Simulation summary

We ran r2SCAN meta-GGA on Pt2CoNi (C2/m) (remark: without LO-TO splitting) and found that its highest phonon wavenumber at q = 0 (without LO–TO splitting) is 244 cm⁻¹.
When N3Cl (No. 36) (at 8 gigapascals) is calculated with rVV10 (remark: without LO-TO splitting), the highest phonon wavenumber at q = 0 (without LO–TO splitting) is 2106 cm⁻¹.
When NbWSnP (Imm2) is calculated with DFT (PBEsol) (remark: without LO-TO splitting), the highest phonon wavenumber at q = 0 (without LO–TO splitting) is 373 cm⁻¹.
We ran r2SCAN meta-GGA on NbFePbSrO6 (No. 216) (remark: not the ground state; without LO-TO splitting) and found that its highest phonon wavenumber at q = 0 (without LO–TO splitting) is 826 cm⁻¹.
When CdIn2F4 (No. 139) ((001) biaxial strain, ε = +3.6%) is calculated with DFT-LDA (remark: without LO-TO splitting), the highest phonon wavenumber at q = 0 (without LO–TO splitting) is 364 cm⁻¹.
When CuMgKS2 (No. 13) (at 1.5 gigapascals) is calculated with r2SCAN meta-GGA (remark: without LO-TO splitting), the highest phonon wavenumber at q = 0 (without LO–TO splitting) is 422 cm⁻¹.
When HgBa2Ge (No. 225) is calculated with PET-OMAD-S (machine-learned potential) (remark: without LO-TO splitting), the highest phonon wavenumber at q = 0 (without LO–TO splitting) is 92 cm⁻¹.
We ran r2SCAN meta-GGA on KMnTe2 (I-4m2) (remark: doubtful: it relaxed to a cell whose proportions differ from the given one's by over 8%; without LO-TO splitting) and found that its highest phonon wavenumber at q = 0 (without LO–TO splitting) is 215 cm⁻¹.
We ran HSE06 hybrid DFT on SnCoTa (No. 216) (at the lattice parameters of VCoSn) (remark: without LO-TO splitting) and found that its highest phonon wavenumber at q = 0 (without LO–TO splitting) is 308 cm⁻¹.
We ran r2SCAN meta-GGA on GaIr2Sc (No. 225) (remark: without LO-TO splitting) and found that its highest phonon wavenumber at q = 0 (without LO–TO splitting) is 291 cm⁻¹.
When Mg4GeTe3S2 (No. 8) (at the lattice parameters of Mg4GeSe3S2) is calculated with r2SCAN meta-GGA (remark: without LO-TO splitting), the highest phonon wavenumber at q = 0 (without LO–TO splitting) is 352 cm⁻¹.
When C15 TaV2 (Fd-3m) (+0.8% biaxial strain in the (111) plane) is calculated with HSE06 hybrid DFT (remark: without LO-TO splitting), the highest phonon wavenumber at q = 0 (without LO–TO splitting) is 325 cm⁻¹.